surface of dried amorphous SiO2, with exposed Si atoms under strain and 1.4 free OH per square nanometre, surface Si atom (bonded to 4 O, and to O of the adsorbate; 1.5 Å below the adsorbate-free surface's top heavy atom) beside intact adsorbed SiMe3(OMe), surface coverage 0.69 nm⁻² by r2SCAN ΔSCF on r2SCAN+rVV10 geometries (remark: its lab check passed, but had no case like this; one small patch, and a learned potential made the glass; the surface is metastable, as it has a lower form) -> core-level Si 2p3/2 binding energy (from the vacuum level of the adsorbate-free surface, calibrated to one measured line) 109.44 eV, core-level Si 2p3/2 binding-energy shift (relative to the substrate's own line) 0.63 eV, initial-state part of the Si 2p3/2 shift (relative to the substrate's own line) 0.88 eV, final-state (screening) part of the Si 2p3/2 shift (relative to the substrate's own line) -0.25 eV
clean (010)-oriented NiSi surface (Pnma convention, b shorter than a and c), surface Si atom (bonded to 4 Ni and Si, and to Cl of the adsorbate; 0.1 Å above the adsorbate-free surface's top heavy atom) beside reacted WOCl4 (split into Cl3OW (on Ni and Si) and Cl (on Si)), surface coverage 0.89 nm⁻² by PBEsol ΔSCF on r2SCAN+rVV10 geometries (remark: its lab check passed, but had no case like this; the thin slab distorts; the surface is metastable, as it has a lower form; other products may be lower) -> core-level Si 2p3/2 binding energy (from the Fermi level, calibrated to one measured line) 99.97 eV, core-level Si 2p3/2 binding-energy shift (relative to the substrate's own line) 0.20 eV
bare TiSi2 (001) substrate (C54 phase), surface Si atom (bonded to 2 Si and 3 Ti, and to C of the adsorbate; 0.1 Å above the adsorbate-free surface's top heavy atom) beside intact adsorbed CO, surface coverage 0.64 nm⁻² by RPBE ΔSCF on r2SCAN+rVV10 geometries (remark: its lab check passed, but had no case like this; the thin slab distorts; the surface is metastable, as it has a lower form) -> core-level Si 2p3/2 binding energy (from the Fermi level, calibrated to one measured line) 99.36 eV, core-level Si 2p3/2 binding-energy shift (relative to the substrate's own line) 0.28 eV
bare Si(100), with buckled dimers (p(2×2)), Si atom (bonded to O and 3 C) of intact adsorbed SiMe3(OMe), coverage 0.85 per nm² by r2SCAN ΔSCF on r2SCAN+rVV10 geometries (remark: its lab check passed, but had no case like this; at best metastable, as a reacted form is lower) -> core-level Si 2p3/2 binding energy (from the vacuum level of the adsorbate-free surface, calibrated to one measured line) 107.08 eV, core-level Si 2p3/2 binding-energy shift (relative to the substrate's own line) 2.84 eV, initial-state part of the Si 2p3/2 shift (relative to the substrate's own line) 1.08 eV, final-state (screening) part of the Si 2p3/2 shift (relative to the substrate's own line) 1.76 eV
am-InGaZnO4 with a surface OH concentration of 6.9 per nm², Si atom (in SiH3; bonded to 3 H, and to O of the surface) of the adsorbed product of the step O-H* + SiH3(NiPr2) → O-SiH3* + HNiPr2, surface coverage 0.86 nm⁻² by HSE06 ΔSCF on r2SCAN+rVV10 geometries (remark: its lab check passed, but had no case like this; one small patch, and a learned potential made the glass; the surface is metastable, as it has a lower form; the product may have lower forms) -> core-level Si 2p3/2 binding energy (from the vacuum level of the adsorbate-free surface, calibrated to one measured line) 106.10 eV
am-HfO2 with a surface OH concentration of 6.7 per nm², Si atom (bonded to 4 Cl, and to 2 O of the surface) of intact adsorbed SiCl4, surface coverage 0.84 nm⁻² by HSE06 ΔSCF on r2SCAN+rVV10 geometries (remark: its lab check passed, but had no case like this; one small patch, and a learned potential made the glass; at best metastable, as a reacted form is lower) -> core-level Si 2p3/2 binding energy (from the vacuum level of the adsorbate-free surface, calibrated to one measured line) 107.83 eV
clean β-Si3N4(0001) surface, surface Si atom (bonded to 3 N, and to Cl of the adsorbate; 0.3 Å below the adsorbate-free surface's top heavy atom; one of 3 alike) beside intact adsorbed ZrCl4, surface coverage 0.67 nm⁻² by HSE06 ΔSCF on r2SCAN+rVV10 geometries (remark: its lab check passed, but had no case like this; the surface is metastable, as it has a lower form) -> core-level Si 2p3/2 binding energy (from the vacuum level of the adsorbate-free surface, calibrated to one measured line) 107.63 eV, core-level Si 2p3/2 binding-energy shift (relative to the substrate's own line) 0.81 eV
clean Si-Co-Si trilayer-terminated CoSi2(111), surface Si atom (bonded to 3 Co and 2 Si, and to C of the adsorbate; level with the adsorbate-free surface's top heavy atom) beside intact adsorbed CF2, surface coverage 0.91 nm⁻² by r2SCAN ΔSCF on r2SCAN+rVV10 geometries (remark: its lab check passed, but had no case like this; at best metastable, as a reacted form is lower) -> core-level Si 2p3/2 binding energy (from the Fermi level, calibrated to one measured line) 98.91 eV, core-level Si 2p3/2 binding-energy shift (relative to the substrate's own line) -0.48 eV, initial-state part of the Si 2p3/2 shift (relative to the substrate's own line) -0.43 eV, final-state (screening) part of the Si 2p3/2 shift (relative to the substrate's own line) -0.05 eV
bare Mo(110) surface, Si atom (bonded to 3 C and Cl) of intact adsorbed SiMe3Cl, surface coverage 0.89 nm⁻² by RPBE ΔSCF on r2SCAN+rVV10 geometries (remark: its lab check passed, but had no case like this; at best metastable, as a reacted form is lower) -> core-level Si 2p3/2 binding energy (from the Fermi level, calibrated to one measured line) 101.45 eV
bare Ru(0001) surface, Si atom (in ClSi; bonded to Cl, and to 3 Ru of the surface) of reacted Si2Cl6 (split into ClSi (on Ru), 3 × Cl (on Ru) and Cl2Si (on Ru)), surface coverage 0.99 nm⁻² by RPBE ΔSCF on r2SCAN+rVV10 geometries (remark: its lab check passed, but had no case like this; other products may be lower) -> core-level Si 2p3/2 binding energy (from the Fermi level, calibrated to one measured line) 99.86 eV
bare AlN(10-10), Si atom (bonded to 3 C and Cl) of intact adsorbed SiMe3Cl, coverage 1.08 per nm² by HSE06 ΔSCF on r2SCAN+rVV10 geometries (remark: its lab check passed, but had no case like this; at best metastable, as a reacted form is lower) -> core-level Si 2p3/2 binding energy (from the vacuum level of the adsorbate-free surface, calibrated to one measured line) 106.95 eV
gaseous silanol (SiH3(OH)), Si atom (bonded to 3 H and O), free molecule by HSE06 ΔSCF on r2SCAN+rVV10 geometries -> core-level Si 2p3/2 binding energy (from the vacuum level, calibrated to one measured line) 107.65 eV, core-level Si 2p3/2 binding-energy shift (relative to Si bonded to 4 H in gaseous SiH4) 0.55 eV
Cl:Si0.5Ge0.5(100)-(2×1) with both atoms of every dimer singly Cl-terminated, surface Si atom (bonded to Cl, Si and 2 Ge; 2.1 Å below the surface's top heavy atom; one of 2 alike) by HSE06 ΔSCF on r2SCAN+rVV10 geometries (remark: one random arrangement of the alloy) -> core-level Si 2p3/2 binding energy (from the vacuum level, calibrated to one measured line) 106.21 eV, core-level Si 2p3/2 binding-energy shift (relative to the substrate's own line) 0.77 eV
hydroxylated monoclinic ZrO2(-111) surface (4.5 bridging OH/nm²), Si atom (bonded to 3 C and Cl) of intact adsorbed SiMe3Cl, surface coverage 0.75 nm⁻² by r2SCAN ΔSCF on r2SCAN+rVV10 geometries (remark: its lab check passed, but had no case like this; at best metastable, as a reacted form is lower) -> core-level Si 2p3/2 binding energy (from the vacuum level of the adsorbate-free surface, calibrated to one measured line) 106.43 eV
bare, unpassivated (0001) surface of the α polymorph of Al2O3, Si atom (bonded to 4 F, and to O of the surface) of intact adsorbed SiF4, surface coverage 0.73 nm⁻² by PBEsol ΔSCF on r2SCAN+rVV10 geometries (remark: its lab check passed, but had no case like this; partly dissociated, with a bond stretched by over 18%; a bond of the surface opens) -> core-level Si 2p3/2 binding energy (from the vacuum level of the adsorbate-free surface, calibrated to one measured line) 109.63 eV
bare Cu(111) surface, Si atom (in SiH3; bonded to 3 H, and to 3 Cu of the surface; one of 2 alike) of reacted Si2H6 (split into 2 × SiH3 (on Cu)), surface coverage 1.14 nm⁻² by RPBE ΔSCF on r2SCAN+rVV10 geometries (remark: its lab check passed, but had no case like this; other products may be lower) -> core-level Si 2p3/2 binding energy (from the Fermi level, calibrated to one measured line) 99.65 eV